First-principles data

We ran DFT (r2SCAN) on MnCoNiSb in F-43m and found that its ε$_{2}$^inter(0.5 eV) is 35, its ε$_{2}$^inter(0.75 eV) is 13, its ε$_{2}$^inter(1 eV) is 9.5, its ε$_{2}$^inter(1.25 eV) is 11, its ε$_{2}$^inter(1.5 eV) is 9.9 and its ε$_{2}$^inter(2 eV) is 26.